DFT results

* CaGa2Sr3 in Immm, #71: r²SCAN elastic modulus c11 32.8 GPa, elastic modulus c12 12.1 GPa, elastic modulus c13 17.0 GPa, elastic modulus c22 33.3 GPa, elastic modulus c23 18.3 GPa, elastic modulus c33 48.9 GPa
* Mo4TaTi2W2 in C2/m, #12: r²SCAN elastic modulus c44 56.3 GPa, elastic modulus c55 113 GPa, elastic modulus c66 90.1 GPa, elastic modulus c15 -2.4 GPa, elastic modulus c25 5.4 GPa, elastic modulus c35 -1.3 GPa